Calculated properties

[rev-vdW-DF2] OH-terminated α-cristobalite SiO₂(101) with 4.9 single Si-OH groups per nm², band of the O-H stretch of OH bonded to Hf (the highest in wavenumber of 3 such; one mode per cell) at the reacting site before the step Hf-O-H* + ZrCl4 → Hf-O-ZrCl3* + HCl (earlier: HfCl4 binds at O-H and loses Cl as HCl, then H2O replaces the grafted group's Cl with OH, releasing HCl (three times)), cell area 1.6 nm² (remark: such values missed their lab check in r2SCAN+rVV10): ν̃_harm = 3804 cm-1